Computed values

## RuPb2TaO6 (space group Fm-3m)
PBE results
near-Fermi-level density of states (DOS, window half-width ≈ 0.2 eV): 0.337 states/eV per atom
degree of spin polarisation around E_F: -80.71 %
highest spin magnetic moment among all atomic sites: 0.759 μB

## RuNiCu3 (space group I4mm), -2.4% biaxial strain in the (110) plane, other dimensions held
PBEsol results
near-Fermi-level density of states (DOS, window half-width ≈ 0.2 eV): 0.941 states/eV per atom
strain energy E_s: 20.37 meV atom⁻¹
mean in-plane stress σ_∥ (positive = tensile): -12.11 GPa

## Au (gold) (space group Im-3m)
LDA results
remark: doubtful
near-Fermi-level density of states (DOS, window half-width ≈ 0.2 eV): 0.275 states/eV per atom

## CsInCl3 (space group P63/mmc)
LDA results
near-Fermi-level density of states (DOS, window half-width ≈ 0.2 eV): 0.782 states/eV per atom

## RuNi (space group P4/mmm)
MS2 results
near-Fermi-level density of states (DOS, window half-width ≈ 0.2 eV): 1.158 states/eV per atom
mean magnitude of the group velocity on the Fermi surface: 4.169 10⁵ m/s

## Sr2RuNbO6 (space group I4/m), +1.5% biaxial strain in the (001) plane, other dimensions held
PBEsol results
near-Fermi-level density of states (DOS, window half-width ≈ 0.2 eV): 0.337 states/eV per atom
degree of spin polarisation around E_F: -71.65 %
highest spin magnetic moment among all atomic sites: 0.752 μB
strain energy E_s: 6.320 meV atom⁻¹
mean in-plane stress σ_∥ (positive = tensile): 5.824 GPa

## Ag4VO4 (space group I-4), -0.5% (100) biaxial strain
PBEsol results
remark: doubtful
near-Fermi-level density of states (DOS, window half-width ≈ 0.2 eV): 0.229 states/eV per atom

## V2MoReS8, freestanding sheet, uniaxial ΔL/L_0 = +4.5% along the in-plane direction orthogonal to a shortest lattice vector
PBEsol results
near-Fermi-level density of states (DOS, window half-width ≈ 0.2 eV): 0.315 states/eV per atom

## VCrP8 (space group C2)
AM05 results
near-Fermi-level density of states (DOS, window half-width ≈ 0.2 eV): 0.297 states/eV per atom

## GeSi5C2 (space group R3m), +2% biaxial strain in (0001), no Poisson relaxation
LDA results
near-Fermi-level density of states (DOS, window half-width ≈ 0.2 eV): 0.224 states/eV per atom

## BiSbO2Se2 (space group Cmmm)
RPBE results
near-Fermi-level density of states (DOS, window half-width ≈ 0.2 eV): 0.483 states/eV per atom

## Fe2CoNi (space group R-3m)
PBEsol results
near-Fermi-level density of states (DOS, window half-width ≈ 0.2 eV): 1.312 states/eV per atom
mean magnitude of the group velocity on the Fermi surface: 2.348 10⁵ m/s
highest spin magnetic moment among all atomic sites: 2.314 μB

## α-TiO (space group C2/m), +2% biaxial strain in the (001) plane
GFN1-xTB (tight binding) results
remark: doubtful: it relaxed to a cell whose proportions differ from the given one's by over 8%
near-Fermi-level density of states (DOS, window half-width ≈ 0.2 eV): 1.315 states/eV per atom
strain energy E_s: 5.656 meV atom⁻¹
mean in-plane stress σ_∥ (positive = tensile): 3.666 GPa

## Cr2ZrCN2 (space group I4mm), -2.4% (001) biaxial strain
WC results
near-Fermi-level density of states (DOS, window half-width ≈ 0.2 eV): 0.547 states/eV per atom
degree of spin polarisation around E_F: 46.84 %
highest spin magnetic moment among all atomic sites: 2.499 μB

## ZrNiCu (space group P-62m)
LDA results
near-Fermi-level density of states (DOS, window half-width ≈ 0.2 eV): 0.743 states/eV per atom

## Cu3GeO4 (space group Cm)
PBE results
near-Fermi-level density of states (DOS, window half-width ≈ 0.2 eV): 0.516 states/eV per atom

## TiFeO3 (space group R3c), +2.25% biaxial strain in (0001), no Poisson relaxation
PBEsol results
remark: doubtful
near-Fermi-level density of states (DOS, window half-width ≈ 0.2 eV): 0.464 states/eV per atom
degree of spin polarisation around E_F: -100 %

## MoHfO4 (space group Cmmm), at 8 GPa
PW91 results
near-Fermi-level density of states (DOS, window half-width ≈ 0.2 eV): 0.286 states/eV per atom
degree of spin polarisation around E_F: 99.89 %
highest spin magnetic moment among all atomic sites: 1.676 μB

## Cu2ZrP2 (space group P-3m1)
SCAN results
near-Fermi-level density of states (DOS, window half-width ≈ 0.2 eV): 0.118 states/eV per atom

## NbHfCN (space group R3m)
LDA results
near-Fermi-level density of states (DOS, window half-width ≈ 0.2 eV): 0.322 states/eV per atom
mean magnitude of the group velocity on the Fermi surface: 6.829 10⁵ m/s

## ZrTi3NbN5 (space group I4mm), +3% biaxial strain in the (001) plane, other dimensions held
r²SCAN results
near-Fermi-level density of states (DOS, window half-width ≈ 0.2 eV): 0.459 states/eV per atom
strain energy E_s: 37.51 meV atom⁻¹
mean in-plane stress σ_∥ (positive = tensile): 17.92 GPa

## NaGdGa6 (space group P4/mmm)
PBE results
near-Fermi-level density of states (DOS, window half-width ≈ 0.2 eV): 0.505 states/eV per atom
degree of spin polarisation around E_F: -5.57 %
highest spin magnetic moment among all atomic sites: 6.798 μB

## rock-salt hafnium monocarbide (space group Fm-3m)
PBE+SOC results
near-Fermi-level density of states (DOS, window half-width ≈ 0.2 eV): 0.137 states/eV per atom

## TiBiFe2O6 (space group R3), at 3 GPa
AM05 results
near-Fermi-level density of states (DOS, window half-width ≈ 0.2 eV): 0.830 states/eV per atom
degree of spin polarisation around E_F: 15.20 %
highest spin magnetic moment among all atomic sites: 3.373 μB